| compound | space group | system | method | remark | result |
|---|---|---|---|---|---|
| Si2ON2 | Cmc21 | Se on N's site | r2SCAN with HSE06 band edges | an unsure finite-size correction; such peaks were too low in GaN; this method missed its lab check on levels | peak photon energy emitted if hole capture by the -3 charge state is radiative 4.59 eV |
| an O dangling bond (backed by one Ge) near the interface of GeO2 on Ge(001) | - | 5.0 Å into the amorphous GeO2 from interface 2, total charge 0, reaction: O-H + H′2 → O-H′ + HH′ | HISS | one path at one site in one model; not checked against measurements | activation barrier in the forward direction 3.04 eV; reverse activation energy 3.04 eV; ΔE_rxn 0.00 eV |
| monoclinic Nb12O29 | - | - | rev-vdW-DF2 | not checked against measurements; has imaginary modes; open d shells are described poorly without a U | ΔfH at T = 298 K, harmonic, referenced to Nb(s) + O2(g) at p(O2) = 1 bar -2.773 eV atom⁻¹ |
| amorphous In-Zn-O with In:Zn = 1:2 | - | Zn atom (bonded to 4 O; 3.51 Å from the defect) at an O vacancy (charge 0; the missing O was bonded to 2 In and 2 Zn; nearest metals Zn at 1.7 Å, In at 1.8 Å, In at 2.1 Å, Zn at 2.9 Å and Zn at 3.5 Å) | r²SCAN | not checked against measurements; a learned potential made the glass; it may ionize in a larger cell; with the core hole its sign may differ | ΔEB(Zn 1s, initial state) with respect to the pristine-film Zn average -0.15 eV; Zn 1s BE shift (initial state only, same atom, defective minus pristine) -0.12 eV |
| pair of neutral Ar and Ni atoms in vacuum | - | vs. Ecm, classical scattering on the repulsive part of V(r), lowest state found | scalar-relativistic CCSD(T) | not checked against measurements; less sure, as one determinant describes the pair poorly | diffusion cross section at 100 eV 3.01 Å²; diffusion cross section at 300 eV 1.80 Å²; diffusion cross section at 1000 eV 0.970 Å²; diffusion cross section at 3000 eV 0.465 Å² |
| O vacancy near the SiO2/4H-SiC interface on the polar basal-plane faces | - | 0.9 Å into the amorphous SiO2 from interface 1, the Si face, (0001), of 4H-SiC against SiO2, total charge 0, reaction: Si-Si + H2 → Si-H + H-Si | HSE06 + transition-state theory with a kT/h prefactor | one path at one site in one model; may include a change elsewhere in the stack; not checked against measurements | lg(kf/s⁻¹), ZPE-corrected, at 125 °C -5.5; lg(kf/s⁻¹), ZPE-corrected, at 400 °C 2.3; log10 of the reverse-reaction rate per second with zero-point vibrational energy correction, 125 °C -17.0; log10 of the reverse-reaction rate per second with zero-point vibrational energy correction, 400 °C -4.5 |
| reaction CH3NH2* → CH3* + NH2* on Si/Ti-terminated C54-TiSi2(131) (axes a < b < c) | - | - | RPBE//rev-vdW-DF2 | not checked against measurements | ΔE_rxn (species adsorbed separately) -0.17 eV |
| non-crystalline In–Ga–Zn oxide with [In]:[Ga]:[Zn] = 1:3:2 | - | O atom (bonded to 2 In and 1 Ga; 2.86 Å from the defect) at interstitial H (charge +1; as a hydroxyl; nearest metals Ga at 2.5 Å, Zn at 2.7 Å, In at 2.8 Å, Ga at 3.4 Å and Ga at 3.4 Å) | HSE06 on r2SCAN geometries | such values missed their lab check; a learned potential made the glass | nuclear quadrupole coupling constant C_Q of ¹⁷O 5.96 MHz |
| Si(CH3)3(OC(CH3)(CHC(CH3)(O)))* dissociation to CH3* + Si(CH3)2(OC(CH3)(CHC(CH3)(O)))* on the (0001) facet of ruthenium | - | - | optB88-vdW//rev-vdW-DF2 | the same calculation in rev-vdW-DF2 missed its lab check | Ea from the adsorbed reactant 1.02 eV; energy of the activated complex relative to the reactant in the gas phase -1.53 eV |
| orthorhombic Ge3 Lu1 Ni1 | Cmmm | r2SCAN-relaxed structure, c < a < b | HSE06 + Boltzmann transport with a constant mean free path | the same calculation in r2SCAN missed its lab check; a component's sign depends on the scattering that is assumed; so anisotropic that a polycrystal's value can lie far from the mean | 295 K ordinary Hall coeff. (low field, B along a, − for electrons, + for holes) -0.681 ×10⁻¹⁰ m³/C; ordinary low-field Hall coefficient RH for B ∥ b at 295 K (negative for electrons) 4.66 ×10⁻¹⁰ m³/C; low-field ordinary Hall coefficient RH at 295 K for B ∥ c -2.70 ×10⁻¹⁰ m³/C; ordinary ⟨RH⟩ (295 K, B → 0, orientation average) 0.426 ×10⁻¹⁰ m³/C |
| an N dangling bond (backed by two Si and one Ga) near the interface of Si3N4 on the polar faces of Al0.25Ga0.75N | - | 1.1 Å into the amorphous Si3N4 from interface 1, the metal face, (0001), of Al0.25Ga0.75N against Si3N4, total charge 0, reaction: N• + H2 → N-H + H | HSE | one path at one site in one model; the released atom ends up bonded, not free; not checked against measurements | activation barrier in the forward direction 0.17 eV; reverse activation energy 2.03 eV; ΔE_rxn -1.86 eV |
| amorphous In-Ga-O with In:Ga = 1:5 | - | Ga atom (bonded to 5 O; 2.35 Å from the defect) at interstitial H (charge +1; as a hydroxyl; nearest metals Ga at 2.4 Å, Ga at 2.5 Å, In at 2.7 Å, Ga at 2.8 Å and Ga at 3.0 Å) | r²SCAN | not checked against measurements; a learned potential made the glass; without the cell's charged background, about 0.2 eV higher per unit of positive charge; with the core hole its sign may differ | ΔEB(Ga 1s, initial state) with respect to the pristine-film Ga average 0.35 eV; Ga 1s BE shift (initial state only, same atom, defective minus pristine) 0.34 eV |
| α-quartz SiO2(0001) with 9.7 geminal silanols per nm² | - | etch step (*O)SiF3 + CF2(g) → SiF3-CF2-*O (CF2 inserting into the Si-O back bond; once the site has reacted with 1 HF), 1.44 nm² cell | transition-state theory on HSE06-D3(BJ)//r2SCAN+rVV10 | r2SCAN+rVV10 missed its lab check on barriers; a higher saddle may lie on the way | log10 of the rate per empty site in s⁻¹ for gas-phase reactant at 1 Torr crossing the barrier at 25 °C -21.0; log10 of the rate per empty site in s⁻¹ for gas-phase reactant at 1 Torr crossing the barrier at 250 °C -12.3; log10 of the rate per empty site in s⁻¹ for gas-phase reactant at 1 Torr crossing the barrier at 600 °C -7.5; log10 k (k in s⁻¹) at 25 °C, starting from the adsorbed state -15.7; log10 k (k in s⁻¹) at 250 °C, starting from the adsorbed state -4.9; log10 k (k in s⁻¹) at 600 °C, starting from the adsorbed state 0.8 |
| Zn(C2H5)(1,1,1,5,5,5-hexafluoro-2,4-pentanedionate) on the Ir(111) surface | - | hfac: hexafluoroacetylacetonate | rev-vdW-DF2 | some starts fell apart, so it may be short-lived | ΔE_ZPE,ads -0.04 eV; net adsorbate charge (Bader partitioning of the electron density) -0.26 e; work-function difference between the surface with and without the adsorbate, one adsorbate per 1.61 nm² -0.24 eV; highest harmonic vibrational frequency of the adsorbate 3002 cm-1 |
| orthorhombic Ge1 Hf1 Mo1 | Pnma | after r2SCAN structural relaxation, unit cell with b < a < c | LAK + Boltzmann transport with a constant mean free path | the same calculation in r2SCAN missed its lab check; a component's sign depends on the scattering that is assumed | 295 K ordinary Hall coeff. (low field, B along a, − for electrons, + for holes) 3.45 ×10⁻¹⁰ m³/C; ordinary low-field Hall coefficient RH for B ∥ b at 295 K (negative for electrons) -4.76 ×10⁻¹⁰ m³/C; low-field ordinary Hall coefficient RH at 295 K for B ∥ c 2.31 ×10⁻¹⁰ m³/C; ordinary ⟨RH⟩ (295 K, B → 0, orientation average) 0.331 ×10⁻¹⁰ m³/C |
| an isolated pair of neutral Sc and Ru atoms | - | lowest electronic state found, relative to the separate atoms | scalar-relativistic LDA | not checked against measurements | energy relative to the separated atoms at R = 1.2 Å 29.99 eV; energy relative to the separated atoms at R = 1.3 Å 14.12 eV; energy relative to the separated atoms at R = 1.4 Å 4.411 eV; energy relative to the separated atoms at R = 1.5 Å -1.289 eV; energy relative to the separated atoms at R = 1.6 Å -4.408 eV; energy relative to the separated atoms at R = 1.8 Å -6.441 eV |
| the gas-phase dissociative ionization e⁻ + Ti(O)H2 → TiH2⁺ (rearranged) + O + 2 e⁻ | - | - | CCSD(T)//ωB97X-D3(BJ) | not checked against measurements; a large triples correction | 0 K thermochemical threshold energy 14.41 eV |
| SiF2I(ads) → SiFI(ads) + F(ads) on CoSi(100) with mixed Co/Si termination | - | - | RPBE//rev-vdW-DF2 | no saddle was found on the path | maximum energy along the proposed reaction path, relative to the adsorbed reactant 0.66 eV |
| substitutional La_Hf in a TiN(111)/o-Hf0.5Zr0.5O2/TiN(111) stack | - | sheet concentration 6.3×10¹³/cm², in orthorhombic Hf0.5Zr0.5O2 at a position bonded to 7 oxygen atoms, 7.7 Å off the electrode's outermost atomic layer at interface 2 | r²SCAN | one site in one model; not checked against measurements | formation energy for an electron chemical potential equal to the electrode Fermi level, using double-hcp La and hcp Hf as elemental references 0.11 eV |
| zinc-blende InP | F-43m | As on In's site, in its lowest form at each charge | HSE | - | donor level (+/0) above Ev 0.90 eV; dε(+1/0)/dP, referenced to the VBM 22 meV/GPa; rate of change with pressure of EC − ET for the (+1/0) level 67 meV/GPa |
| gas-phase electron-impact dissociative ionization ReOF2 + e⁻ → O⁺ + ReF2 + 2e⁻ | - | - | CCSD(T)//ωB97X-D3(BJ) | not checked against measurements; a large triples correction | 0 K thermochemical threshold energy 20.21 eV |
| reaction of MoO2F2 with N2H4 to form MoO2(NH2NH)F and HF in the gas phase | - | - | ωB97X-D3(BJ) | - | new Mo–N bond length in the first product 1.94 Å; Mayer bond order of the new Mo-N bond in the first product 1.16; Hirshfeld charge q(Mo) in the first product 0.95 e; d(H–F) of the new bond in the second product 0.93 Å; BO_Mayer(H–F) of the new bond in product 2 0.97 |
| trigonal Te | P3121 | O on Te's site, with the pure elements as reservoirs | rev-vdW-DF2 with HSE06 band edges | an unsure finite-size correction; not checked against measurements | defect formation energy E^f for a mid-gap Fermi level -0.24 eV; q minimizing the formation energy E_f(q) at EF = Eg/2 above the VBM 0.00 e |
| diamond cubic Si | Fd-3m | B on Si's site next to Ge on Si's site, charge -1, C3v symmetry | r²SCAN | - | average B–Si bond length (3 bonds of the defect B, 64-site supercell, single k-point) 2.083 Å; net integrated spin magnetization 0 μ_B |
| pair of neutral B and Tc atoms in vacuum | - | most stable electronic state found | scalar-relativistic r2SCAN | - | highest occupied orbital eigenvalue εH at 0.4 Å -4.11 eV; highest occupied orbital eigenvalue εH at 0.45 Å -3.78 eV; highest occupied orbital eigenvalue εH at 0.5 Å -3.53 eV; highest occupied orbital eigenvalue εH at 0.6 Å -3.22 eV; highest occupied orbital eigenvalue εH at 0.7 Å -3.06 eV; highest occupied orbital eigenvalue εH at 0.8 Å -2.98 eV |
| reaction MoO2Br2(g) + 5 SiH2I2(g) → MoSi2(s) + SiBr2(g) + 2 SiO(g) + 5 H2(g) + 10 I(g) | - | - | optB88-vdW//rev-vdW-DF2 | this method missed its lab check, putting depositions too far uphill | electronic contribution to the reaction energy 19.39 eV; reaction free energy at 200 °C with each gas at 1 bar 13.11 eV; reaction free energy at 300 °C with each gas at 1 bar 11.84 eV; reaction free energy at 400 °C with each gas at 1 bar 10.57 eV |
| prereactive complex in the gas-phase abstraction reaction of RhCl(PF3)2 with SiCl3 forming Rh(PF3)2 and SiCl4 | - | doublet state | r2SCAN-D4//ωB97X-D3(BJ) | not checked against measurements | relative enthalpy at 298 K (vs. separated reactants) -186.1 kJ/mol |
| 0.5 ML O(3-fold hollow)/Mo(110)-(2×1) | - | Cl atom (in Cl4Ta; bonded to Ta, and to Mo of the surface) of reacted TaCl5 (split into Cl4Ta (on Mo and O) and Cl (on Mo)), surface concentration Γ = 0.89 nm⁻² | RPBE ΔSCF on r2SCAN+rVV10 geometries | its lab check passed, but had no case like this; other products may be lower | chlorine 2p3/2 electron binding energy below the Fermi level after calibration against a single experimental peak 198.97 eV |
| adsorbate-free Rh (111) facet | - | O atom (bonded to H and C, and to Rh of the surface) of intact adsorbed CF3COOH, surface concentration Γ = 1.01 nm⁻² | r2SCAN ΔSCF on r2SCAN+rVV10 geometries | not checked against measurements | XPS chemical shift of O 1s vs. O bonded to H and C in the free CF3COOH molecule, corrected by adding the adsorbate-free surface's work function -3.87 eV; initial-state part of the O 1s shift (relative to O bonded to H and C in gaseous CF3COOH, after adding the adsorbate-free surface's work function) -0.26 eV; final-state (screening) part of the O 1s shift (relative to O bonded to H and C in gaseous CF3COOH, after adding the adsorbate-free surface's work function) -3.61 eV |
| wurtzite BeO | P63mc | B on Be's site, charge -1, B relaxed off the site, no free-carrier scattering, 1e20 defects/cm³ | r2SCAN + T-matrix and Boltzmann transport | this method missed its lab check on dopants that give free carriers; the defect's scattering is probably a little low | average rate of phonon scattering by defects at 3 THz from bond-stiffness changes alone 6.8 ns⁻¹; average rate of phonon scattering by defects at 4 THz from bond-stiffness changes alone 48 ns⁻¹; average rate of phonon scattering by defects at 6 THz from bond-stiffness changes alone 130 ns⁻¹; average rate of phonon scattering by defects at 8 THz from bond-stiffness changes alone 140 ns⁻¹; average rate of phonon scattering by defects at 12 THz from bond-stiffness changes alone 150 ns⁻¹; average rate of phonon scattering by defects at 16 THz from bond-stiffness changes alone 170 ns⁻¹ |
| transition state in the aqueous cleavage of the Zn-O bond of Zn(OH)(H2O)2-OZn(OH)(H2O)2 (a cluster model of an oxide of In, Ga, Zn or Sn, such as IGZO or ITO) by water (helped by NH3) | - | 3 further explicit waters, etchant at 1 mol/L, hydrolysis; at this point: Zn-O breaks | ωB97M-V/SMD//B3LYP-D4 | - | intrinsic atomic orbital partial charge on the central zinc atom 1.53 e; net atomic charge of the leaving O from IAO population analysis -1.12 e |
| gas-phase reaction In(vinyl)3 → InH(vinyl)2 + C2H2 | - | - | CCSD(T)//PBE0-D3(BJ) | not checked against measurements | enthalpy of reaction at 298 K 153.4 kJ/mol |